DFT results

crystal  symmetry  system  theory  remark  result
the reaction Ti(NH3)Cl* → TiCl* + NH3* on N/Ti-terminated TiN(100)  -  -  optB88-vdW//rev-vdW-DF2  this method puts whole depositions too far uphill  reaction energy (each species adsorbed separately) 0.35 eV
reaction in which Br₂ in water oxidizes the germanium–sulfur bond of the GeS₂ model cluster GeH₂(OH)-SGeH₃  -  3 further explicit waters, etchant at 1 mol/L, multistep oxidation  ωB97M-V/SMD//B3LYP-D4  this method missed its lab check; the vibrations don't confirm a saddle; B3LYP-D4 and ωB97M-V disagree, so the saddle may be misplaced  Gibbs energy barrier at 25 °C (largest rise from the reactants or any minimum reached first) 31.2 kJ/mol; log10 of the Eyring rate per bond in s⁻¹ (25 °C, 1 mol/L of etchant) 7.3; log10 of the second-order Eyring rate constant per bond in L mol⁻¹ s⁻¹ (25 °C, dilute limit) 7.3
the reaction SiN* → N* + Si* on Co/Si-terminated CoSi(100)  -  -  optB88-vdW//rev-vdW-DF2  the same calculation in rev-vdW-DF2 missed its lab check; the saddle has no imaginary mode on a rigid slab  activation barrier from the adsorbed reactant 0.92 eV
gas-phase reaction Ge(iPr)Cl3 → GeHCl3 + propene  -  -  CCSD(T)//PBE0-D3(BJ)  not checked against measurements  activation enthalpy at 298 K (one step) 366.3 kJ/mol
reaction Rh(acac)* + O* → Rh(CH3C(O)CHC(CH2)O)* + OH* on Rh(211)  -  acac: acetylacetonate  harmonic transition-state theory on rev-vdW-DF2  this method missed its lab check on barriers  log10 of the forward rate constant in s⁻¹ (200 °C, per site at unit coverages) 2.3; log10 of the forward rate constant in s⁻¹ (300 °C, per site at unit coverages) 4.0; log10 of the forward rate constant in s⁻¹ (400 °C, per site at unit coverages) 5.2; log10 of the backward rate constant in s⁻¹ (300 °C, per site at unit coverages) -1.3
gas-phase dissociation Ta(NtBu)(NH2)2⁺ → Ta(NtBu)(NH2) + NH2⁺  -  -  ωB97M-V//ωB97X-D3(BJ)  not checked against measurements  dissociation energy at 0 K 9.30 eV
bimolecular oxidative-addition reaction between W(CO)₅(g) and CH₃CH₂I(g) producing W(C₂H₅)I(CO)₅(g)  -  -  PBE0-D3(BJ)//ωB97X-D3(BJ)  the same calculation in ωB97M-V missed its lab check on activation energies; backside and radical paths weren't searched  activation enthalpy at 298 K (from separated reactants, singlet path) 38.8 kJ/mol
an isolated pair of neutral Ne and Se atoms  -  lowest electronic state found, spin-unrestricted  scalar-relativistic r2SCAN  -  expectation value of S² (0.15 Å apart) 2.00; expectation value of S² (0.2 Å apart) 2.00; expectation value of S² (0.25 Å apart) 0.00; expectation value of S² (0.3 Å apart) 0.00; expectation value of S² (0.35 Å apart) 0.00; expectation value of S² (0.4 Å apart) 0.00
amorphous InGaZnO4 of low density (5.53 g/cm³)  -  O atom (bonded to 2 Ga and 1 Zn; 3.09 Å from the defect) at an O vacancy holding one H (charge +1; as H on metal; the missing O was bonded to 1 In and 2 Ga; nearest metals Ga at 1.7 Å, In at 2.2 Å, Ga at 2.5 Å, Zn at 3.0 Å and Ga at 3.5 Å)  r2SCAN  not checked against measurements; a learned potential made the glass; without the cell's charged background, about 0.2 eV higher per unit of positive charge; with the core hole its sign may differ  initial-state O 1s binding-energy shift (relative to its element's mean in the defect-free film) 0.25 eV; initial-state O 1s binding-energy shift (relative to the same atom without the defect) 0.07 eV
cubic dititanium carbide  -  r2SCAN structure  LAK  -  ballistic conductance per area (across the (001) plane) 0.280 ×10¹⁵ S/m²; ballistic conductance per area (across the (110) plane) 0.290 ×10¹⁵ S/m²; ballistic conductance per area (across the (111) plane) 0.305 ×10¹⁵ S/m²
fully OH-covered Si-face 4H-SiC(0001) surface (one OH on each surface Si)  -  band of the Si-O stretch of OH bonded to Si (mixed with the motion of the slab's own bonds; the lower in wavenumber of 2 such; 11 modes per cell), 1.0 nm² cell  PBEsol  not checked against measurements; an idealized termination; rough, from few k-points  infrared intensity (per cell, summed over both in-plane directions) 290 km/mol
aqueous conversion of [Ag(C6H5N3)(H2O)3]⁺ (tetrahedral, singlet, ligand bound by 1 ring N, protonated at ring N) to [Ag(C6H5N3)(H2O)2]⁺ (T-shaped, singlet, ligand bound by 1 ring N, protonated at ring N)  -  balanced by liquid water; ligand, in any protonation state: benzotriazole  ωB97M-V/SMD//B3LYP-D4 with 12 explicit outer waters and a learned potential's vibrations  not checked against measurements; unsure by about 10 kJ/mol  standard Gibbs energy change at 25 °C 5.0 kJ/mol
α-quartz silica  P3₂21, No. 154  silicon interstitial, net spin 0 μB at charge +4 and 1 μB at charge +3, in a metastable form at charge +3  HISS  one charge is never the lowest (negative U); an unsure charge correction; one vibration describes it poorly; from an extrapolated curve; such values missed their lab check  Huang Rhys factor (charge +3, from the geometry of charge +4) 150
Ni2Al3  P-3m1  (01-11) surface, outer planes as cut: Al/Ni/Al/Ni at depths of 0.0/0.4/0.9/1.4 Å, axes: 4.0 × 4.0 × 4.9 Å  rev-vdW-DF2  not checked against measurements  work function 4.51 eV
cubic AlP (aluminum phosphide)  F4̄3m, No. 216  Bi_P at the ISF on the (111) plane, charge 0  r2SCAN (VASP)  -  relaxation volume (far from the fault) 17.5 Å³
Ge(OH)₂ → Ge(OH) + OH (gas phase)  -  -  B2GP-PLYP-D3(BJ)//ωB97X-D3(BJ)  not checked against measurements  bond dissociation energy at 0 K 4.53 eV
intermediate in the aqueous cleavage of the Si-Br bond of Si(SiH3)3-Br (a cluster model of silicon after a halogen's etch) by F⁻  -  3 further explicit waters, etchant at 1 mol/L, associative path; at this point: adduct  ωB97M-V/SMD//B3LYP-D4  -  Si-Br Wiberg bond order (bond to the leaving group) 0.20; intrinsic atomic orbital charge on the central Si 0.46 e; intrinsic atomic orbital charge on the leaving Br -0.68 e; Si-F Wiberg bond order (new bond) 0.48
HfO₂ (amorphous) on MoS₂ (monolayer)  -  O atom (bonded to 2 Hf at 1.89 to 2.07 Å with an angle of 144°; 0.0 Å from the defect's centre; 2.0 Å into the amorphous HfO2 from the interface) at an O dangling bond (backed by one Hf) (charge -1; 2.0 Å into the amorphous HfO2 from the interface) in a stack  HSE06 ΔSCF on HSE06+D3(BJ) geometries  atoms' shifts narrowly missed their lab check; one small model of the interface  core-level O 1s binding-energy shift (relative to the mean line inside the amorphous HfO2 without the defect) -1.46 eV
clean RuAl(110) slab  -  Ru atom (bonded to 7 C, and to 2 Al of the surface) of intact adsorbed tricarbonyl(2,3-dimethylbutadiene)ruthenium, coverage 1.00 per nm²  PBEsol ΔSCF on r2SCAN+rVV10 geometries  its lab check passed, but had no case like this; its calibration, in a metal, may not carry over; at best metastable, as a reacted form is lower; less sure for a transition metal in a compound  core-level Ru 3d5/2 binding energy (from the Fermi level, calibrated to one measured line) 280.21 eV
amorphous gallium zinc oxide with an atomic Ga:Zn ratio of 5:1  -  O atom (bonded to 1 Ga and 2 Zn; 3.41 Å from the defect) at interstitial H (charge -1; as H on metal; nearest metals Zn at 1.7 Å, Ga at 1.7 Å, Zn at 3.1 Å, Ga at 3.2 Å and Zn at 3.2 Å)  r2SCAN  such values missed their lab check; a learned potential made the glass; usually not the lowest form at this charge; includes a lasting rearrangement of the glass  quadrupole coupling C_Q of ¹⁷O 4.81 MHz; field-gradient asymmetry η 0.70
amorphous In-Ga-Zn oxide (In:Ga:Zn = 1:3:6)  -  Zn atom (bonded to 4 O; 2.56 Å from the defect) at interstitial H (charge -1; as a hydroxyl; nearest metals Zn at 2.4 Å, Zn at 2.5 Å, Zn at 2.6 Å, Ga at 2.6 Å and Zn at 3.0 Å)  r2SCAN  such values missed their lab check; a learned potential made the glass; metals trap two of the electrons, and in HSE06 such forms are almost never as stable as charge +1; includes a lasting rearrangement of the glass  quadrupole coupling C_Q of ⁶⁷Zn 22.6 MHz; field-gradient asymmetry η 0.74
rutile-type TiO₂  -  (001) film strained 25% of the way to the lattice of RuO2, space group P42/mnm, the ideal rutile cell's axes a ≤ b  LDA  not checked against measurements  lattice constant a 4.521 Å; lattice constant b 4.521 Å; lattice constant c 2.932 Å; volume per formula unit 29.97 Å³
hydroxylated α-Al2O3(0001), with 15.3 bridging OH per nm²  -  C atom (in a molecule with no bond to the surface; bonded to 2 O and C) of intact adsorbed acetic acid, coverage 0.73 per nm²  r2SCAN on r2SCAN+rVV10 geometries  less sure, as electrons probably drifted into a level that the hole pulls down  Bader charge of C (with the core hole, counting its charge) 0.46 e; adsorbate's gain of Bader electrons with the core hole (which overstates the charge transfer) 0.17
bare (100) facet of MnO  -  reaction Mn* + Zn(CH3)2(g) → [1 Zn in Mn's place]* + Mn(CH3)2(g) at a top Mn atom (originally bonded to 5 O), 1.35 nm² cell  RPBE//r2SCAN+rVV10  not checked against measurements  reaction energy of the conversion 2.13 eV